Simulation summary

| Compound | Symmetry | System | Theory | Remark | Isotropic hyperfine coupling constant of ¹⁷⁷Hf [MHz] | ¹⁷⁷Hf dipolar HFC A_dip (A∥ = A_iso + 2A_dip) [MHz] |
|---|---|---|---|---|---|---|
| HfO2 | Pca21 | C_O-C_O associate, charge -1, spin 1/2, on the O site with 4 Hf at a mean 2.18 Å and the O site with 4 Hf at a mean 2.18 Å, about C1 symmetry, nucleus: Hf with 6 O at 2.05 to 2.27 Å and 1 C at 2.33 Å, 3.56 Å from the atom with the most spin | DD-PBE0 on HSE06 geometries | hardly checked against measurements for such a metal; the electron may be partly the host's own; the orbital term is left out, and may be large; the isotropic part lacks core polarization | 76.4 | 4.21 |